Relaxed structures from a DFT study of V on Ta's site at the 1/2⟨111⟩ screw dislocation in Ta (Im-3m)

They can include metastable forms and reference structures, such as a clean host or a free molecule. Learned potentials proposed many of the starting structures, and made any amorphous part.

The defect in the dipole's cell (Ta404V), relaxed in PBEsol with the first 222 atoms held:
405
Lattice="20.1175 -20.9409 1.3583 20.1175 20.9409 -1.3583 0 0 8.5265" pbc="T T T"
Ta 20.804 17.443 -1.094
Ta 27.516 10.471 -0.531
Ta 23.479 8.151 -0.363
Ta 23.48 12.792 -0.355
Ta 19.458 5.823 -0.274
Ta 19.456 10.471 -0.34
Ta 19.476 1.164 -0.065
Ta 19.476 19.778 -0.01
Ta 15.485 -1.178 0.117
Ta 10.098 3.543 0.249
Ta 4.705 -1.177 0.336
Ta 30.211 5.833 0.265
Ta 11.452 -3.509 0.509
Ta 26.17 8.152 0.489
Ta 26.17 12.791 0.496
Ta 11.443 -8.153 0.598
Ta 18.118 8.146 0.607
Ta 22.138 10.472 0.596
Ta 8.746 1.156 0.714
Ta 4.737 3.485 0.741
Ta 22.137 5.828 0.661
Ta 22.138 15.115 0.682
Ta 18.129 3.491 0.756
Ta 7.401 -5.836 0.891
Ta 14.124 1.143 0.868
Ta 18.154 -1.172 1.024
Ta 32.905 5.837 1.008
Ta 18.167 -15.114 1.217
Ta 3.366 -3.504 1.169
Ta 7.351 -1.213 1.179
Ta 18.167 -10.471 1.303
Ta 14.141 -3.52 1.258
Ta 28.863 8.154 1.301
Ta 14.135 -12.79 1.402
Ta 14.135 -8.151 1.41
Ta 3.385 1.16 1.489
Ta 12.771 3.489 1.484
Ta 24.823 5.833 1.543
Ta 24.824 10.471 1.48
Ta 10.094 -10.47 1.628
Ta 10.095 -5.832 1.634
Ta 10.096 -1.192 1.639
Ta 16.785 5.818 1.579
Ta 20.797 8.15 1.568
Ta 20.796 12.794 1.581
Ta 24.825 15.109 1.56
Ta 20.803 3.499 1.711
Ta 20.804 17.443 1.748
Ta 16.803 1.158 1.829
Ta 20.829 -19.777 1.908
Ta 7.421 3.49 1.853
Ta 6.049 -3.521 2.023
Ta 16.822 -17.436 2.087
Ta 20.845 -15.119 2.147
Ta 16.823 -3.507 2.117
Ta 12.84 -1.213 2.105
Ta 31.56 8.154 2.078
Ta 16.825 -12.791 2.253
Ta 16.826 -8.151 2.261
Ta 2.035 -1.172 2.281
Ta 27.516 10.471 2.311
Ta 12.789 -10.47 2.43
Ta 12.789 -5.837 2.379
Ta 6.066 1.143 2.444
Ta 27.517 5.838 2.362
Ta 38.271 1.172 2.46
Ta 23.479 8.151 2.48
Ta 19.456 10.471 2.502
Ta 23.48 12.792 2.488
Ta 11.444 1.152 2.59
Ta 15.453 3.483 2.594
Ta 19.458 5.823 2.568
Ta 8.746 -8.153 2.663
Ta 8.739 -3.509 2.764
Ta 19.476 1.164 2.777
Ta 19.476 19.778 2.833
Ta 19.501 -17.442 2.993
Ta 15.485 -1.178 2.959
Ta 10.098 3.543 3.091
Ta 30.211 5.833 3.107
Ta 15.48 -15.108 3.181
Ta 19.509 -12.793 3.16
Ta 15.482 -5.833 3.197
Ta 4.705 -1.177 3.178
Ta 15.481 -10.47 3.261
Ta 26.17 8.152 3.331
Ta 26.17 12.791 3.339
Ta 11.443 -8.153 3.44
Ta 11.452 -3.509 3.352
Ta 18.118 8.146 3.449
Ta 22.138 10.472 3.438
Ta 22.137 5.828 3.503
Ta 22.138 15.115 3.524
Ta 8.746 1.156 3.556
Ta 4.737 3.485 3.583
Ta 18.129 3.491 3.598
Ta 7.401 -5.836 3.733
Ta 14.124 1.143 3.71
Ta 32.905 5.837 3.85
Ta 22.175 -17.45 3.944
Ta 18.154 -1.172 3.866
Ta 3.366 -3.504 4.011
Ta 7.351 -1.213 4.021
Ta 18.167 -15.114 4.059
Ta 18.167 -10.471 4.145
Ta 14.141 -3.52 4.1
Ta 28.863 8.154 4.143
Ta 14.135 -12.79 4.245
Ta 14.135 -8.151 4.252
Ta 3.385 1.16 4.331
Ta 12.771 3.489 4.326
Ta 24.824 10.471 4.322
Ta 16.785 5.818 4.422
Ta 24.823 5.833 4.386
Ta 20.797 8.15 4.41
Ta 20.796 12.794 4.423
Ta 24.825 15.109 4.402
Ta 10.094 -10.47 4.47
Ta 10.095 -5.832 4.476
Ta 10.096 -1.192 4.481
Ta 20.803 3.499 4.553
Ta 20.804 17.443 4.59
Ta 16.803 1.158 4.671
Ta 7.421 3.49 4.695
Ta 20.829 -19.777 4.751
Ta 16.822 -17.436 4.93
Ta 6.049 -3.521 4.865
Ta 12.84 -1.213 4.947
Ta 31.56 8.154 4.92
Ta 20.845 -15.119 4.989
Ta 16.823 -3.507 4.959
Ta 16.824 -12.791 5.095
Ta 16.826 -8.151 5.103
Ta 2.035 -1.172 5.123
Ta 12.789 -5.837 5.221
Ta 27.517 5.837 5.204
Ta 27.516 10.471 5.153
Ta 12.789 -10.47 5.272
Ta 6.066 1.143 5.286
Ta 38.271 1.172 5.302
Ta 23.479 8.151 5.322
Ta 19.456 10.471 5.344
Ta 23.48 12.792 5.33
Ta 11.444 1.152 5.432
Ta 15.453 3.483 5.436
Ta 19.458 5.823 5.41
Ta 8.746 -8.153 5.505
Ta 8.739 -3.509 5.606
Ta 19.476 1.164 5.619
Ta 19.476 19.778 5.675
Ta 19.501 -17.442 5.835
Ta 15.485 -1.178 5.801
Ta 10.098 3.543 5.934
Ta 30.211 5.833 5.949
Ta 15.48 -15.108 6.023
Ta 19.509 -12.793 6.002
Ta 15.482 -5.833 6.039
Ta 4.705 -1.177 6.02
Ta 15.481 -10.47 6.103
Ta 11.452 -3.509 6.194
Ta 26.17 8.152 6.173
Ta 26.17 12.791 6.181
Ta 11.443 -8.153 6.282
Ta 22.137 5.828 6.345
Ta 18.118 8.146 6.291
Ta 22.138 10.472 6.28
Ta 8.746 1.156 6.398
Ta 4.736 3.485 6.425
Ta 18.129 3.491 6.441
Ta 22.138 15.115 6.365
Ta 7.401 -5.836 6.575
Ta 14.124 1.143 6.553
Ta 18.154 -1.172 6.708
Ta 32.905 5.837 6.692
Ta 22.175 -17.45 6.786
Ta 18.167 -15.114 6.901
Ta 3.366 -3.504 6.854
Ta 14.141 -3.52 6.942
Ta 7.351 -1.213 6.863
Ta 18.167 -10.471 6.987
Ta 28.863 8.154 6.985
Ta 14.135 -12.79 7.087
Ta 14.135 -8.151 7.094
Ta 3.385 1.16 7.173
Ta 12.771 3.489 7.168
Ta 24.823 5.833 7.227
Ta 24.824 10.471 7.163
Ta 24.825 15.109 7.244
Ta 10.094 -10.47 7.313
Ta 10.095 -5.832 7.318
Ta 10.096 -1.192 7.323
Ta 16.785 5.818 7.263
Ta 20.797 8.15 7.252
Ta 20.796 12.794 7.264
Ta 20.803 3.499 7.395
Ta 16.803 1.158 7.513
Ta 7.421 3.49 7.536
Ta 20.829 -19.777 7.593
Ta 6.049 -3.521 7.707
Ta 16.822 -17.436 7.772
Ta 20.845 -15.119 7.831
Ta 16.823 -3.507 7.802
Ta 12.839 -1.213 7.789
Ta 31.56 8.154 7.762
Ta 16.824 -12.791 7.938
Ta 16.826 -8.151 7.946
Ta 2.035 -1.172 7.965
Ta 27.517 5.838 8.046
Ta 12.789 -10.47 8.114
Ta 12.789 -5.837 8.063
Ta 6.066 1.143 8.128
Ta 38.271 1.173 8.144
Ta 8.746 -8.153 8.347
Ta 11.444 1.152 8.274
Ta 15.453 3.483 8.277
Ta 8.739 -3.509 8.448
Ta 19.501 -17.442 8.678
Ta 19.508 -12.793 8.845
Ta 15.48 -15.108 8.865
Ta 15.481 -10.47 8.946
Ta 15.482 -5.833 8.882
Ta 22.175 -17.45 9.629
Ta 11.427 10.478 -0.599
Ta 15.442 8.145 -0.407
Ta 15.439 12.801 -0.392
Ta 23.483 3.506 -0.219
Ta 19.459 15.12 -0.249
Ta 34.256 3.52 -0.124
Ta 6.076 5.818 -0.018
Ta 30.208 1.186 0.266
Ta 10.093 8.152 0.264
Ta 27.563 -3.54 0.403
Ta 36.918 -1.16 0.409
Ta 14.114 5.816 0.53
Ta 14.1 10.474 0.478
Ta 26.167 3.517 0.638
Ta 18.117 12.797 0.62
Ta 32.955 1.213 0.722
Ta 31.521 -5.824 0.781
Ta 18.129 17.451 0.796
Ta 22.155 1.17 0.874
Ta 26.192 -1.159 1.021
Ta 22.182 -3.492 1.142
Ta 8.749 5.828 1.103
Ta 18.17 -5.827 1.238
Ta 35.565 -3.486 1.158
Ta 31.561 -1.158 1.192
Ta 22.19 -12.794 1.278
Ta 22.194 -8.143 1.293
Ta 26.21 -10.457 1.417
Ta 26.203 -5.815 1.369
Ta 28.854 3.507 1.389
Ta 12.77 8.147 1.367
Ta 12.766 12.802 1.382
Ta 16.778 10.472 1.513
Ta 30.211 -8.139 1.64
Ta 35.601 1.177 1.563
Ta 16.783 15.125 1.607
Ta 30.207 -3.544 1.66
Ta 24.825 1.174 1.778
Ta 34.222 -5.815 1.915
Ta 20.832 -1.165 1.963
Ta 31.566 3.507 1.978
Ta 24.861 -3.487 2.143
Ta 28.86 -1.156 2.148
Ta 20.852 -10.469 2.238
Ta 20.849 -5.822 2.174
Ta 11.441 5.826 2.25
Ta 11.428 10.476 2.246
Ta 24.866 -12.794 2.29
Ta 24.872 -8.139 2.304
Ta 34.238 -1.146 2.298
Ta 15.442 8.145 2.435
Ta 15.441 12.8 2.45
Ta 28.875 -10.461 2.5
Ta 28.862 -5.822 2.455
Ta 27.466 1.21 2.632
Ta 23.483 3.506 2.622
Ta 19.459 15.12 2.593
Ta 34.256 3.52 2.719
Ta 6.076 5.817 2.824
Ta 32.881 -3.492 2.892
Ta 23.505 -1.159 2.908
Ta 19.504 -3.499 3.03
Ta 23.521 -15.122 3.133
Ta 30.207 1.19 3.108
Ta 10.094 8.149 3.107
Ta 23.53 -10.468 3.225
Ta 19.511 -8.149 3.173
Ta 23.524 -5.818 3.164
Ta 27.539 -3.495 3.25
Ta 36.92 -1.16 3.252
Ta 14.102 10.473 3.321
Ta 27.535 -12.793 3.36
Ta 27.54 -8.133 3.372
Ta 14.114 5.817 3.372
Ta 26.166 3.519 3.48
Ta 18.116 12.797 3.462
Ta 31.547 -5.822 3.635
Ta 32.954 1.211 3.564
Ta 18.129 17.451 3.639
Ta 22.152 1.172 3.716
Ta 26.182 -1.147 3.865
Ta 8.749 5.828 3.946
Ta 22.178 -3.491 3.984
Ta 35.567 -3.484 4
Ta 31.557 -1.161 4.035
Ta 22.189 -12.794 4.12
Ta 22.191 -8.145 4.135
Ta 18.17 -5.827 4.08
Ta 26.201 -5.813 4.216
Ta 28.855 3.509 4.232
Ta 12.769 8.15 4.21
Ta 12.763 12.801 4.227
Ta 26.204 -10.465 4.262
Ta 35.6 1.176 4.405
Ta 16.777 10.472 4.356
Ta 16.784 15.125 4.448
Ta 30.207 -8.135 4.484
Ta 30.201 -3.548 4.502
Ta 24.822 1.178 4.62
Ta 34.227 -5.814 4.759
Ta 20.831 -1.165 4.806
Ta 31.567 3.506 4.821
Ta 20.85 -5.822 5.016
Ta 24.855 -3.487 4.985
Ta 28.857 -1.153 4.989
Ta 24.864 -12.797 5.131
Ta 20.852 -10.469 5.081
Ta 24.868 -8.137 5.148
Ta 34.236 -1.147 5.141
Ta 11.441 5.828 5.092
Ta 11.422 10.485 5.091
Ta 28.877 -10.461 5.343
Ta 15.441 8.145 5.278
Ta 15.438 12.802 5.292
Ta 28.866 -5.824 5.372
Ta 19.458 15.12 5.436
Ta 27.467 1.212 5.474
Ta 23.483 3.507 5.465
Ta 34.256 3.518 5.561
Ta 32.875 -3.494 5.735
Ta 6.076 5.818 5.666
Ta 23.505 -1.16 5.751
Ta 19.504 -3.499 5.872
Ta 10.094 8.153 5.949
Ta 23.521 -15.123 5.976
Ta 19.511 -8.149 6.015
Ta 23.53 -5.817 6.008
Ta 30.208 1.184 5.951
Ta 23.532 -10.467 6.068
Ta 27.533 -3.49 6.094
Ta 36.918 -1.161 6.094
Ta 27.536 -12.79 6.203
Ta 27.537 -8.137 6.217
Ta 14.114 5.816 6.214
Ta 14.099 10.475 6.161
Ta 26.166 3.519 6.323
Ta 18.116 12.797 6.304
Ta 32.95 1.204 6.406
Ta 31.547 -5.826 6.482
Ta 18.128 17.451 6.481
Ta 22.153 1.171 6.559
Ta 26.183 -1.145 6.708
Ta 22.18 -3.492 6.826
Ta 35.563 -3.486 6.842
Ta 8.749 5.829 6.788
Ta 18.169 -5.827 6.923
Ta 31.545 -1.177 6.876
Ta 22.189 -12.794 6.962
Ta 22.193 -8.143 6.976
Ta 26.206 -10.462 7.108
Ta 26.233 -5.815 7.072
Ta 28.855 3.507 7.074
Ta 12.77 8.148 7.051
Ta 12.761 12.804 7.067
Ta 35.598 1.175 7.247
Ta 16.777 10.472 7.198
Ta 30.185 -8.096 7.337
Ta 16.783 15.125 7.291
Ta 30.177 -3.597 7.357
Ta 24.824 1.176 7.464
Ta 34.223 -5.814 7.604
Ta 20.832 -1.165 7.648
Ta 31.566 3.505 7.662
Ta 24.863 -3.491 7.828
Ta 28.864 -1.169 7.834
Ta 20.852 -10.469 7.923
Ta 20.85 -5.822 7.857
Ta 11.441 5.828 7.934
Ta 24.865 -12.794 7.975
Ta 24.874 -8.135 7.99
Ta 34.233 -1.148 7.981
Ta 28.876 -10.455 8.185
V 28.865 -5.815 8.177
Ta 27.47 1.204 8.317
Ta 32.875 -3.496 8.576
Ta 23.509 -1.162 8.594
Ta 19.505 -3.499 8.714
Ta 23.52 -15.123 8.818
Ta 23.528 -5.817 8.845
Ta 23.532 -10.467 8.911
Ta 19.511 -8.149 8.857
Ta 27.536 -12.789 9.045
Ta 27.563 -8.094 9.044

The defect in the dipole's cell (Ta404V), relaxed in PBEsol with the first 222 atoms held:
405
Lattice="20.1175 -20.9409 1.3583 20.1175 20.9409 -1.3583 0 0 8.5265" pbc="T T T"
Ta 20.804 17.443 -1.094
Ta 27.516 10.471 -0.531
Ta 15.443 8.143 -0.408
Ta 23.479 8.151 -0.363
Ta 15.443 12.799 -0.393
Ta 23.48 12.792 -0.355
Ta 19.458 5.823 -0.274
Ta 19.456 10.471 -0.34
Ta 23.482 3.508 -0.218
Ta 19.46 15.12 -0.248
Ta 19.476 1.164 -0.065
Ta 19.476 19.778 -0.01
Ta 10.098 3.543 0.249
Ta 4.705 -1.177 0.336
Ta 30.21 1.193 0.26
Ta 30.211 5.833 0.265
Ta 36.921 -1.159 0.41
Ta 11.452 -3.509 0.509
Ta 14.115 5.815 0.529
Ta 26.17 8.152 0.489
Ta 14.104 10.471 0.475
Ta 26.17 12.791 0.496
Ta 26.166 3.521 0.641
Ta 18.118 8.146 0.607
Ta 22.138 10.472 0.596
Ta 18.118 12.797 0.62
Ta 8.746 1.156 0.714
Ta 32.955 1.214 0.72
Ta 22.137 5.828 0.661
Ta 22.138 15.115 0.682
Ta 31.557 -5.825 0.795
Ta 18.129 3.491 0.756
Ta 18.13 17.451 0.797
Ta 7.401 -5.836 0.891
Ta 14.124 1.143 0.868
Ta 22.152 1.173 0.875
Ta 3.366 -3.504 1.169
Ta 35.57 -3.484 1.158
Ta 7.351 -1.213 1.179
Ta 31.56 -1.156 1.185
Ta 28.863 8.154 1.301
Ta 28.854 3.51 1.389
Ta 12.771 8.145 1.365
Ta 12.771 12.797 1.38
Ta 12.771 3.489 1.484
Ta 24.823 5.833 1.543
Ta 16.779 10.472 1.513
Ta 24.824 10.471 1.48
Ta 10.095 -5.832 1.634
Ta 30.208 -3.543 1.65
Ta 10.096 -1.192 1.639
Ta 16.785 5.818 1.579
Ta 20.797 8.15 1.568
Ta 20.796 12.794 1.581
Ta 16.786 15.125 1.607
Ta 24.825 15.109 1.56
Ta 20.803 3.499 1.711
Ta 20.804 17.443 1.748
Ta 16.803 1.158 1.829
Ta 24.821 1.179 1.782
Ta 34.231 -5.815 1.916
Ta 6.049 -3.521 2.023
Ta 31.567 3.509 1.977
Ta 12.84 -1.213 2.105
Ta 28.862 -1.151 2.151
Ta 11.442 5.825 2.249
Ta 2.035 -1.172 2.281
Ta 34.24 -1.143 2.297
Ta 27.516 10.471 2.311
Ta 27.517 5.838 2.362
Ta 15.443 8.143 2.435
Ta 15.443 12.799 2.449
Ta 23.479 8.151 2.48
Ta 19.456 10.471 2.502
Ta 23.48 12.792 2.488
Ta 11.444 1.152 2.59
Ta 27.466 1.213 2.636
Ta 15.453 3.483 2.594
Ta 23.482 3.508 2.624
Ta 19.458 5.823 2.568
Ta 19.46 15.12 2.594
Ta 8.746 -8.153 2.663
Ta 8.739 -3.509 2.764
Ta 19.476 1.164 2.777
Ta 19.476 19.778 2.833
Ta 32.885 -3.49 2.888
Ta 30.21 1.193 3.102
Ta 10.098 3.543 3.091
Ta 30.211 5.833 3.107
Ta 4.705 -1.177 3.178
Ta 36.921 -1.159 3.252
Ta 26.17 8.152 3.331
Ta 14.104 10.471 3.317
Ta 26.17 12.791 3.339
Ta 11.452 -3.509 3.352
Ta 14.115 5.815 3.371
Ta 18.118 8.146 3.449
Ta 22.138 10.472 3.438
Ta 26.166 3.521 3.483
Ta 22.137 5.828 3.503
Ta 18.118 12.796 3.462
Ta 22.138 15.115 3.524
Ta 31.557 -5.825 3.637
Ta 8.746 1.156 3.556
Ta 32.955 1.214 3.562
Ta 18.129 3.491 3.598
Ta 18.13 17.451 3.639
Ta 7.401 -5.836 3.733
Ta 14.124 1.143 3.71
Ta 22.152 1.173 3.717
Ta 3.366 -3.504 4.011
Ta 35.569 -3.484 4
Ta 7.351 -1.213 4.021
Ta 31.56 -1.156 4.027
Ta 28.863 8.154 4.143
Ta 28.854 3.51 4.232
Ta 12.771 8.145 4.207
Ta 12.771 12.797 4.222
Ta 12.771 3.489 4.326
Ta 24.824 10.471 4.322
Ta 16.785 5.818 4.422
Ta 24.823 5.833 4.386
Ta 20.797 8.15 4.41
Ta 16.779 10.472 4.355
Ta 20.796 12.794 4.423
Ta 16.786 15.125 4.449
Ta 24.825 15.109 4.402
Ta 10.095 -5.832 4.476
Ta 30.208 -3.543 4.492
Ta 10.096 -1.192 4.481
Ta 24.821 1.179 4.624
Ta 20.803 3.499 4.553
Ta 20.804 17.443 4.59
Ta 16.803 1.158 4.671
Ta 34.231 -5.815 4.759
Ta 31.567 3.509 4.819
Ta 6.049 -3.521 4.865
Ta 12.84 -1.213 4.947
Ta 28.862 -1.152 4.993
Ta 2.035 -1.172 5.123
Ta 34.24 -1.143 5.139
Ta 11.441 5.825 5.091
Ta 27.517 5.837 5.204
Ta 27.516 10.471 5.153
Ta 15.443 8.143 5.277
Ta 23.479 8.151 5.322
Ta 19.456 10.471 5.344
Ta 15.443 12.799 5.292
Ta 23.48 12.792 5.33
Ta 11.444 1.152 5.432
Ta 15.453 3.483 5.436
Ta 19.458 5.823 5.41
Ta 19.46 15.12 5.436
Ta 8.746 -8.153 5.505
Ta 27.466 1.213 5.478
Ta 23.482 3.508 5.466
Ta 8.739 -3.509 5.606
Ta 19.476 1.164 5.619
Ta 32.885 -3.489 5.73
Ta 19.476 19.778 5.675
Ta 30.21 1.193 5.944
Ta 10.098 3.543 5.934
Ta 30.211 5.833 5.949
Ta 4.705 -1.177 6.02
Ta 36.921 -1.159 6.094
Ta 11.452 -3.509 6.194
Ta 14.115 5.815 6.213
Ta 26.17 8.152 6.173
Ta 14.104 10.471 6.159
Ta 26.17 12.791 6.181
Ta 26.166 3.521 6.325
Ta 22.137 5.828 6.345
Ta 18.118 8.146 6.291
Ta 22.138 10.472 6.28
Ta 18.118 12.796 6.304
Ta 8.746 1.156 6.398
Ta 32.955 1.214 6.405
Ta 18.129 3.491 6.441
Ta 22.138 15.115 6.365
Ta 31.557 -5.825 6.479
Ta 18.13 17.451 6.481
Ta 7.401 -5.836 6.575
Ta 14.124 1.143 6.553
Ta 22.152 1.173 6.559
Ta 35.569 -3.484 6.842
Ta 3.366 -3.504 6.854
Ta 7.351 -1.213 6.863
Ta 31.56 -1.156 6.869
Ta 12.771 8.145 7.049
Ta 28.863 8.154 6.985
Ta 28.854 3.51 7.073
Ta 12.771 12.797 7.063
Ta 12.771 3.489 7.168
Ta 24.823 5.833 7.227
Ta 16.779 10.472 7.197
Ta 24.824 10.471 7.163
Ta 24.825 15.109 7.244
Ta 10.095 -5.832 7.318
Ta 30.208 -3.543 7.334
Ta 10.096 -1.192 7.323
Ta 16.785 5.818 7.263
Ta 20.797 8.15 7.252
Ta 20.796 12.794 7.264
Ta 16.786 15.125 7.291
Ta 20.803 3.499 7.395
Ta 16.803 1.158 7.513
Ta 24.821 1.179 7.466
Ta 34.231 -5.815 7.6
Ta 6.049 -3.521 7.707
Ta 31.567 3.509 7.661
Ta 12.839 -1.213 7.789
Ta 28.862 -1.152 7.835
Ta 11.442 5.825 7.933
Ta 2.035 -1.172 7.965
Ta 34.24 -1.143 7.981
Ta 27.517 5.838 8.046
Ta 8.746 -8.153 8.347
Ta 11.444 1.152 8.274
Ta 27.466 1.213 8.32
Ta 15.453 3.483 8.277
Ta 8.739 -3.509 8.448
Ta 32.885 -3.489 8.572
Ta 11.429 10.471 -0.602
Ta 34.258 3.523 -0.125
Ta 6.073 5.817 -0.015
Ta 15.485 -1.18 0.116
Ta 10.093 8.146 0.263
Ta 27.534 -3.49 0.415
Ta 27.531 -8.145 0.533
Ta 11.444 -8.153 0.599
Ta 4.735 3.489 0.742
Ta 18.154 -1.174 1.023
Ta 26.181 -1.143 1.031
Ta 32.907 5.838 1.008
Ta 22.176 -3.493 1.144
Ta 8.747 5.827 1.104
Ta 18.169 -15.109 1.213
Ta 18.171 -5.832 1.234
Ta 22.182 -12.787 1.283
Ta 18.177 -10.471 1.308
Ta 22.183 -8.154 1.297
Ta 14.142 -3.521 1.258
Ta 14.138 -12.788 1.405
Ta 26.197 -10.47 1.422
Ta 14.137 -8.152 1.412
Ta 26.189 -5.816 1.372
Ta 3.385 1.162 1.489
Ta 10.096 -10.47 1.629
Ta 30.21 -8.145 1.636
Ta 35.601 1.179 1.562
Ta 20.829 -19.774 1.909
Ta 7.42 3.492 1.853
Ta 20.829 -1.166 1.965
Ta 16.823 -17.434 2.085
Ta 20.847 -15.112 2.146
Ta 16.824 -3.509 2.115
Ta 24.851 -3.487 2.149
Ta 31.562 8.155 2.079
Ta 20.848 -5.829 2.173
Ta 11.429 10.471 2.241
Ta 16.83 -12.786 2.254
Ta 24.855 -12.796 2.293
Ta 20.849 -10.47 2.278
Ta 16.831 -8.156 2.262
Ta 24.854 -8.146 2.309
Ta 12.794 -10.47 2.432
Ta 12.791 -5.838 2.38
Ta 6.065 1.145 2.444
Ta 28.874 -10.47 2.499
Ta 28.862 -5.826 2.493
Ta 38.272 1.175 2.459
Ta 34.259 3.523 2.718
Ta 6.07 5.819 2.825
Ta 23.502 -1.16 2.913
Ta 19.502 -17.436 2.992
Ta 19.503 -3.504 3.029
Ta 15.485 -1.18 2.959
Ta 23.513 -15.112 3.14
Ta 10.092 8.146 3.105
Ta 15.485 -15.104 3.18
Ta 19.512 -12.788 3.159
Ta 23.518 -10.47 3.228
Ta 19.511 -8.155 3.172
Ta 15.487 -5.837 3.197
Ta 23.514 -5.829 3.168
Ta 15.495 -10.47 3.268
Ta 27.534 -3.49 3.258
Ta 27.529 -12.794 3.361
Ta 11.445 -8.154 3.441
Ta 27.529 -8.147 3.376
Ta 4.735 3.489 3.584
Ta 32.907 5.838 3.85
Ta 22.175 -17.444 3.944
Ta 18.155 -1.175 3.866
Ta 26.181 -1.143 3.873
Ta 8.747 5.827 3.946
Ta 22.176 -3.496 3.985
Ta 18.171 -15.108 4.059
Ta 22.163 -12.752 4.138
Ta 18.172 -5.834 4.08
Ta 14.142 -3.522 4.1
Ta 14.141 -12.787 4.246
Ta 18.219 -10.471 4.162
Ta 22.163 -8.19 4.151
Ta 26.186 -5.818 4.213
Ta 26.194 -10.47 4.268
Ta 14.141 -8.153 4.254
Ta 3.384 1.162 4.331
Ta 35.601 1.179 4.404
Ta 10.095 -10.47 4.471
Ta 30.209 -8.146 4.478
Ta 7.42 3.492 4.695
Ta 20.829 -19.774 4.75
Ta 20.829 -1.167 4.806
Ta 16.825 -17.432 4.928
Ta 31.562 8.155 4.921
Ta 20.847 -15.106 4.988
Ta 20.847 -5.835 5.014
Ta 16.826 -3.511 4.958
Ta 24.852 -3.486 4.99
Ta 16.837 -12.785 5.096
Ta 24.852 -12.792 5.135
V 20.848 -10.471 5.082
Ta 16.837 -8.157 5.104
Ta 24.851 -8.15 5.15
Ta 11.429 10.471 5.083
Ta 12.791 -5.838 5.221
Ta 12.793 -10.47 5.273
Ta 28.871 -10.47 5.342
Ta 28.862 -5.826 5.335
Ta 6.065 1.144 5.286
Ta 38.272 1.175 5.301
Ta 34.259 3.523 5.56
Ta 6.07 5.819 5.668
Ta 19.502 -17.435 5.834
Ta 15.485 -1.18 5.801
Ta 23.502 -1.16 5.755
Ta 19.503 -3.505 5.871
Ta 10.093 8.146 5.947
Ta 15.486 -15.105 6.022
Ta 23.516 -15.117 5.976
Ta 19.536 -12.748 5.986
Ta 19.535 -8.194 5.999
Ta 15.487 -5.837 6.039
Ta 23.516 -5.824 6.004
Ta 15.488 -10.47 6.105
Ta 23.476 -10.471 6.053
Ta 27.533 -3.49 6.1
Ta 27.529 -12.794 6.204
Ta 27.529 -8.147 6.219
Ta 11.445 -8.154 6.283
Ta 4.736 3.487 6.426
Ta 18.154 -1.175 6.708
Ta 26.182 -1.143 6.715
Ta 32.907 5.838 6.692
Ta 22.175 -17.444 6.786
Ta 22.175 -3.496 6.828
Ta 8.747 5.827 6.788
Ta 18.175 -15.102 6.895
Ta 18.176 -5.839 6.916
Ta 14.142 -3.522 6.942
Ta 22.184 -12.789 6.964
Ta 18.174 -10.471 6.989
Ta 22.185 -8.151 6.977
Ta 14.141 -12.787 7.088
Ta 26.188 -10.47 7.104
Ta 14.14 -8.153 7.096
Ta 26.186 -5.818 7.055
Ta 3.385 1.161 7.173
Ta 35.602 1.179 7.246
Ta 10.095 -10.47 7.313
Ta 30.21 -8.146 7.32
Ta 7.42 3.491 7.538
Ta 20.829 -19.774 7.592
Ta 20.829 -1.166 7.648
Ta 16.825 -17.431 7.77
Ta 20.844 -15.111 7.829
Ta 16.826 -3.511 7.799
Ta 24.852 -3.484 7.833
Ta 31.561 8.154 7.763
Ta 16.832 -12.789 7.938
Ta 20.848 -10.471 7.885
Ta 16.833 -8.153 7.946
Ta 20.845 -5.83 7.856
Ta 24.856 -12.794 7.976
Ta 24.856 -8.148 7.991
Ta 12.791 -10.47 8.117
Ta 12.791 -5.838 8.063
Ta 6.065 1.144 8.129
Ta 38.271 1.174 8.143
Ta 28.871 -10.47 8.183
Ta 28.862 -5.826 8.177
Ta 23.502 -1.159 8.597
Ta 19.501 -17.439 8.675
Ta 19.503 -3.502 8.712
Ta 23.517 -15.12 8.822
Ta 19.513 -12.784 8.841
Ta 23.518 -5.822 8.85
Ta 15.483 -15.107 8.863
Ta 23.516 -10.471 8.908
Ta 19.513 -8.158 8.853
Ta 15.484 -5.835 8.88
Ta 27.532 -12.796 9.045
Ta 15.486 -10.47 8.95
Ta 22.175 -17.448 9.629
